SevenNet-l3i5 (machine-learned potential) gives the (10-10) surface of PtCu4Ga (P-3m1) (3.6 Å film) (remark: doubtful) a surface energy of 1.44 J/m2.
DFT (r2SCAN) gives the (110) surface of Hf3Au5 (P4/mmm) (4.9 Å film) a computed band gap of 0.00 eV.